Formula  System  Theory  Remark  Result
α-cristobalite SiO2(101) with 4.9 Q3 silanols (single Si-OH) per nm²  reaction O-H* + Si2Cl6 → O-Si(SiCl3)Cl2* + HCl (first ligand exchange; SiCl3 = trichlorosilyl), cell cross-section 1.63 nm² parallel to the surface  RPBE//r²SCAN+rVV10  r2SCAN+rVV10 missed its lab check on barriers  activation barrier (from the adsorbed state) 1.00 eV; transition-state energy (relative to the separated reactants) 1.51 eV; reverse barrier (from the adsorbed products) 1.03 eV; overall barrier (largest rise from any state to a later one, desorption included) 1.51 eV
otherwise H-passivated Si(001)-2×1 surface with rebonded SB steps  reaction CH3* + H* → CH4(g) (recombinative desorption) at two neighbouring rebonded atoms at a step's foot (Si-CH3 and Si-H), cell cross-section 4.73 nm² parallel to the surface  r²SCAN+rVV10  this method missed its lab check on barriers; a state with two lone dangling bonds may have a lower, spin-polarized form  activation barrier 3.08 eV; reverse barrier (from the adsorbed products) 1.11 eV